Simulation summary

Task: estimate the r²SCAN ΔSCF result for an In atom (neighbours O at 2.13, 2.14, 2.14, 2.23 and 2.27 Å; nearest metal Ga at 3.02 Å; 2.33 Å from the defect) at an O vacancy (charge +2; the missing O was bonded to 2 In and 1 Ga; nearest metals In at 2.3 Å, Ga at 2.6 Å, In at 2.8 Å, Zn at 3.0 Å and In at 3.8 Å) in amorphous In-Ga-Zn oxide (In:Ga:Zn = 4:1:1) (remark: not checked against measurements; a learned potential made the glass; without the cell's charged background, about 0.2 eV higher per unit of positive charge).
Answer: In 3d chemical shift in binding energy, referenced to the average of all In sites in the defect-free film 0.89 eV

Task: estimate the r²SCAN ΔSCF result for an In atom (with a share of the trapped electrons; neighbours O at 2.15, 2.16, 2.26 and 2.28 Å; nearest metal In at 3.10 Å; 4.09 Å from the defect) at interstitial H (charge -1; as a hydroxyl; nearest metals In at 2.7 Å, In at 2.8 Å, Zn at 2.9 Å, In at 3.2 Å and In at 3.3 Å) in amorphous In-Ga-Zn oxide (In:Ga:Zn = 10:1:1) (remark: not checked against measurements; a learned potential made the glass; it may ionize in a larger cell; metals trap two of the electrons, and in HSE06 such forms are almost never as stable as charge +1; without the cell's charged background, about 0.2 eV higher per unit of positive charge).
Answer: In 3d chemical shift in binding energy, referenced to the average of all In sites in the defect-free film -0.12 eV

Q: What does HSE06 ΔSCF give for an In atom (bonded to 5 O at 2.05 to 2.16 Å; 3.0 Å from the defect's centre; 1.3 Å into the amorphous InGaZnO4 from the interface) at an O vacancy with added H (charge +1; 0.1 Å into the amorphous SiO2 from the interface) in a stack of a-SiO2-coated a-InGaZnO4 (model structure 2) (remark: atoms' shifts narrowly missed their lab check; one small model of the interface; includes a wider rearrangement of the stack)?
A: The In 3d core-level shift relative to the same atom in the defect-free structure is 0.40 eV.